First-principles data

With GGA-PBEsol, we obtain for Al diffusion along the coincidence interface of Cu(111) with C-terminated 3C-SiC(-1-1-1) (commensurate 13:9 interface supercell, rotated 13.9°, SiC strained -1.4%/-1.4%) (remark: the same calculation in r2SCAN missed its lab check; an idealized interface) a diffusion barrier of the Al_CuV_Cu pair along [-101] of 0.78 eV and a diffusion barrier of the Al_CuV_Cu pair along [1-21] of 0.78 eV.